crystal	space group	method	result
Mo3InTe3	P6_3/m, #176	r2SCAN+rVV10	ρ_calc 7.35 g/cc; energy relative to competing phases -9 meV per atom; E_coh 4.30 eV atom⁻¹
Au3Sm3Sb4	I-43d, #220	r2SCANh	ρ_calc 10.21 g/cc; energy relative to competing phases -61 meV per atom
Sn4Ti6Zr	R-3m, #166	DFT-r2SCAN	ρ_calc 6.61 g/cc; energy relative to competing phases -11 meV per atom; E_coh 4.70 eV atom⁻¹; DOS at EF 0.58 per eV per atom
La3Ge2Si2	Immm, #71	DFT-r2SCAN	ρ_calc 5.93 g/cc; energy relative to competing phases 27 meV per atom; E_coh 4.96 eV atom⁻¹; DOS at EF 0.56 per eV per atom
Rh3Mg2Si	Cmmm, #65	DFT-r2SCAN	ρ_calc 7.75 g/cc; energy relative to competing phases -32 meV per atom; E_coh 4.83 eV atom⁻¹; DOS at EF 0.21 per eV per atom
Sm2Se2S	Pnma, #62	r2SCAN+rVV10	ρ_calc 6.67 g/cc; energy relative to competing phases -12 meV per atom
As5Se8	F-43m, #216	DFT-r2SCAN	ρ_calc 4.87 g/cc; energy relative to competing phases 101 meV per atom; E_coh 2.69 eV atom⁻¹; DOS at EF 0.28 per eV per atom
TaSc16Bi15S48	R3, #146	HSEsol	ρ_calc 5.03 g/cc; energy relative to competing phases 71 meV per atom